First-principles data

Compound & Case & Method & Remark & Result \\
\hline
isolated slab with 6 metal-atom layers built from bulk P42/nmc HfO$_{2}$ in the (110) orientation & indexing cell 3.6 Å × 3.6 Å × 5.2 Å, H$_{2}$O uptake of 2 per 26 Å² per side & r2SCAN+rVV10 & not checked against measurements; it may have no barrier to the lower form; only metastable & percent change in the distance between cation planes 1 and 2 with respect to the bulk (counting inward from each surface and averaging the two) 0.0 %; percent change in the distance between cation planes 2 and 3 with respect to the bulk (counting inward from each surface and averaging the two) -0.3 %; percent change in the distance between cation planes 3 and 4 with respect to the bulk (counting inward from each surface and averaging the two) 0.1 % \\
M-phase (P21/c) Hf$_{0.5}$Zr$_{0.5}$O$_{2}$ (-101) film with 8 layers of metal ions and vacuum on both sides & hafnium and zirconium in alternating planes, 1 × (replacement of 3 O with 2 N) on each side per 35 Å² surface cell & r2SCAN+rVV10 & not checked against measurements & percent change in the distance between cation planes 1 and 2 with respect to the bulk (counting inward from each surface and averaging the two) -18.7 %; percent change in the distance between cation planes 2 and 3 with respect to the bulk (counting inward from each surface and averaging the two) -2.8 %; percent change in the distance between cation planes 3 and 4 with respect to the bulk (counting inward from each surface and averaging the two) 4.4 %; percent change in the distance between cation planes 4 and 5 with respect to the bulk (counting inward from each surface and averaging the two) -0.3 % \\
M-phase (P21/c) ZrO$_{2}$ (-111) film with 5 layers of metal ions and vacuum on both sides & without adsorbed species & r2SCAN+rVV10 & this method missed its lab check & percent change in the distance between cation planes 1 and 2 with respect to the bulk (counting inward from each surface and averaging the two) 0.5 %; percent change in the distance between cation planes 2 and 3 with respect to the bulk (counting inward from each surface and averaging the two) 0.2 % \\
a free-standing (100) film of 6 cation layers cut from α-PbO2-type (Pbcn) TiO2 & indexed on a 4.5 × 5.5 × 4.9 Å cell, bare & r2SCAN+rVV10 & this method missed its lab check & percent change in the distance between cation planes 1 and 2 with respect to the bulk (counting inward from each surface and averaging the two) -1.3 %; percent change in the distance between cation planes 2 and 3 with respect to the bulk (counting inward from each surface and averaging the two) -0.5 %; percent change in the distance between cation planes 3 and 4 with respect to the bulk (counting inward from each surface and averaging the two) -0.2 % \\
freestanding MgO thin film with (110) surfaces and 3 cation layers derived from the Fm-3m rocksalt structure & without adsorbed species & r2SCAN+rVV10 & this method missed its lab check & percent change in the distance between cation planes 1 and 2 with respect to the bulk (counting inward from each surface and averaging the two) -6.6 % \\